First-principles data

At the DFT-HSE06 level, the YPd6Zn5 (010) surface (Cmmm, #65) (slab thickness = 6.2 Å) shows a density of states within about 0.2 eV of the Fermi level of 0.340 states/eV per atom.